First-principles data

[GGA-PBE] Ga4Al3P7 in R3m, rhombohedral, +2% biaxial strain in the (0001) plane, other dimensions held: calculated band gap = 1.39 eV
[MACE-MPA-0 (machine-learned potential)] Nb3Mo3C4 in P4mm, tetragonal, +1.6% biaxial strain in the (001) plane, other dimensions held: energy relative to the unstrained cell = 14.18 meV/atom, mean in-plane stress, positive in tension = 10.93 GPa
[HSE] AsSbS3, two-dimensional structure: calculated smallest direct gap = 1.503 eV
[r²SCAN] B2NP in Amm2 (remark: doubtful: it includes the strain energy of another functional's geometry): formation energy = -0.27 eV/atom